First-principles data

Within ωB97M-V/SMD//B3LYP-D4 with no outer waters, the aqueous half-reaction [RuOF5]⁻ + 2 H⁺ + 2 e⁻ ⇌ [RuF5(H2O)]⁻ (remark: this method missed its lab check; the method's mean absolute error on like measurements is 0.49 V; a closed shell was kept, though an open one is lower) is found to have a standard reduction potential vs. SHE of 1.89 V.
Within r2SCAN+rVV10, MoOCl$_{4}$ on an otherwise clean Cu(111) surface (coverage 1.14 per nm², reacted: split into MoOCl3 (on Cu) and Cl (on Cu), 1 Mo-Cl bond opened) (remark: this method missed its lab check; other products may be lower) is found to have an E$_{ads}$ for reactive adsorption from the gas phase (negative if exothermic) of -3.05 eV.
Within HSE06, a vacancy of S beside a vacancy of S in the same plane in free-standing monolayer 2H-MoS2 (remark: not checked against measurements) is found to have a complex binding energy (neutral pair from neutral constituents, energy released on pairing) of 0.05 eV.
Within rev-vdW-DF2//r2SCAN+rVV10, (diisopropylamino)silane adsorbed on Mo(110) (clean surface) (supercell area of 1.12 nm²) (remark: this method missed its lab check on desorption) is found to have a molecular E$_{ads}$, negative for exothermic adsorption of -2.91 eV.
The reaction MoO2Cl2 → MoO2Cl* + Cl* at a full inhibitor layer of diethyl sulfide (bound by Et2S → C2H5S* + C2H5*; 2.2 per nm²) on TiN(100) (clean surface) (cell footprint 1.78 nm², gas pressure set to 10 Pa) was studied in transition-state theory on optB88-vdW//r2SCAN+rVV10 (remark: not checked against measurements; its electronic state is in doubt; with estimated vibrations), where its Arrhenius activation energy of the reaction from the adsorbed state at 400 °C equals 1.06 eV, its log10(k/s⁻¹) from the adsorbed state at 400 °C equals 5.3, its log10 of the reverse rate constant in s⁻¹ at 400 °C equals 3.5 and its log10 of the forward turnover frequency in s⁻¹ at 400 °C, neglecting the reverse reaction equals 4.1.
solid Ag(C8H23Si3)(C11H20N2) (C8H23Si3 has SMILES CC[Si-]([Si](C)(C)C)[Si](C)(C)C, C11H20N2 has SMILES CC(C)(C)n1[c-][n+](C(C)(C)C)cc1) (molecular solid, space group: P$\bar{1}$, formula units per primitive cell: 2) was studied in rev-vdW-DF2 (remark: this method missed its lab check on differences between like compounds; probably too high, as the crystal has no thermal expansion or disorder; a very soft mode may overstate the entropy and pressure), where its solid-to-vapor entropy change at 1 bar and 298 K equals 281 J/(mol K).
O-vacancy defect in an a-In-Ga-O film composition of In:Ga = 1:5 (atomic) (realization no. 5 of the 180-atom cell) was studied in HSE06 (remark: a learned potential made the glass; not checked against measurements), where its long-range E$_{m}$ from the lowest-energy site in the +2 charge state equals 1.58 eV.
Within optB88-vdW//rev-vdW-DF2, AlH(CH$_{3}$)$_{2}$Cl* + CoCl* → AlH(CH$_{3}$)Cl* + Co(CH$_{3}$)Cl* on CoAl(110) (Al/Co termination) (remark: the same calculation in rev-vdW-DF2 missed its lab check; the program warned about an electronic state; a lower minimum lies just before the saddle; only an estimate, as no saddle converged; further bonds break past the saddle) is found to have a ΔE‡ from the separately adsorbed reactants of 0.79 eV.
rutile TiO2 with 1 Sr for Ti and 2 Ta for Ti in 8 formula units (lowest arrangement found, stress-free, space group Cm, the ideal rutile cell's axes a ≤ b) was studied in PBEsol (remark: not checked against measurements; the cell is polar, so this may be a frozen ferroelectric's response; undoped rutile TiO2 comes out much too soft; includes local shifts around the defects), where its ionic polarization calculated from formal charges equals 16.0 μC cm⁻².
K single atom on a free-standing 1H-MoS$_{2}$ monolayer with a single O-for-S substitution in the top S layer was studied in r2SCAN+rVV10 (remark: not checked against measurements), where its energy barrier for penetration through the sheet from above, measured from the landing site equals 10.25 eV and its out-of-plane diffusion barrier across the sheet from the bottom side, from the landing site equals 9.79 eV.
a stack of MoS2, WS2 and MoS2 (bottom to top) in AbA BcB AbA stacking (sites lettered from the bottom, anions in capitals, strained to a common lattice) was studied in HSE06-D3(BJ) on r2SCAN+rVV10 geometries (remark: not checked against measurements), where its ΔV (top vacuum − bottom vacuum) equals 0.0 mV and its 2D electric polarization along the upward surface normal equals 0.000 pC/m.
A vacancy on Si's site in beta-Si3N4 (P63/m) (charge -4, no free-carrier scattering, averaged over directions) was studied in HSE06 (partly with r2SCAN force constants) + T-matrix and Boltzmann transport (remark: the same calculation in r2SCAN missed its lab check on dopants that give free carriers; the defect's scattering is probably a little low; this method makes the pure crystal's conductivity far too high; a lower structure may have been missed; this charge state may not be the stable one), where its phonon thermal conductivity at 300 K and a defect density of 1 × 10¹⁷ cm⁻³ equals 204 W/(m K), its κ$_{lat}$(300 K) at a defect concentration of 1×10¹⁸ cm⁻³ equals 198 W/(m K), its κ$_{lat}$(300 K) at a defect concentration of 1×10¹⁹ cm⁻³ equals 162 W/(m K), its 300 K lattice thermal conductivity at a defect density of 1E20 cm-3 equals 82.3 W/(m K) and its κ$_{L}$ at 300 K with 1 × 10²¹ defects/cm³ equals 31.0 W/(m K).